We ran r²SCAN on Sr-substituted polar orthorhombic Hf₀.₅Zr₀.₅O₂ with Sr on 3.12% of cation sites, having compensating vacancies on 1.56% and uncompensated vacancies on 3.12% of its O sites (fully relaxed Zr₁₆Hf₁₅SrO₆₁ supercell, one special quasi-random structure) (remark: not checked against measurements) and found that its bulk modulus (Voigt–Reuss–Hill average) is 201 GPa and its VRH shear modulus is 100 GPa.
When the polar Pca2₁ phase of Hf₀.₅Zr₀.₅O₂ with 3.12 cat.% Ba and 3.12 cat.% W (fully relaxed Hf₁₅Zr₁₅BaWO₆₄ supercell, one special quasi-random structure) is calculated with r2SCAN+rVV10 (remark: not checked against measurements), the bulk modulus (Voigt–Reuss–Hill average) is 192 GPa and the VRH shear modulus is 103 GPa.
We ran LDA on Sr-substituted polar orthorhombic HfO₂ with Sr on 3.12% of cation sites, having compensating vacancies on 1.56% and uncompensated vacancies on 1.56% of its O sites (fully relaxed Hf₃₁SrO₆₂ supercell, one special quasi-random structure) (remark: not checked against measurements) and found that its bulk modulus (Voigt–Reuss–Hill average) is 222 GPa and its VRH shear modulus is 109 GPa.
We ran r2SCAN+rVV10 on Ba-W co-doped m-HfO₂ (P21/c), 3.12 cat% Ba and 3.12 cat% W (fully relaxed Hf₃₀BaWO₆₄ supercell, one special quasi-random structure) (remark: not checked against measurements) and found that its bulk modulus (Voigt–Reuss–Hill average) is 168 GPa and its VRH shear modulus is 98 GPa.
We ran r2SCAN+rVV10 on monoclinic (P21/c) Hf0.5Zr0.5O2 with Sc on 3.12% of the cation sites and F on 1.56% of the anion sites (stress-free, one quasi-random Zr16Hf15ScO63F cell) (remark: not checked against measurements) and found that its bulk modulus (Voigt–Reuss–Hill average) is 182 GPa and its VRH shear modulus is 97 GPa.
We ran r2SCAN+rVV10 on charge-compensated Tb-doped tetragonal ZrO₂ (P42/nmc) with Tb on 12.5% of cation sites and vacancies on 3.12% of O sites (fully relaxed Zr₂₈Tb₄O₆₂ supercell, one special quasi-random structure) (remark: not checked against measurements) and found that its bulk modulus (Voigt–Reuss–Hill average) is 187 GPa and its VRH shear modulus is 53 GPa.